* amorphous InGaZnO4 (cooled at 270 K/ps), O atom (bonded to 2 Ga and 1 Zn at 1.81 to 1.97 Å), defect-free, quenched sample 4: LAK on r2SCAN geometries (remark: such values missed their lab check; a learned potential made the glass) ¹⁷O NMR quadrupolar coupling parameter C_Q 5.21 MHz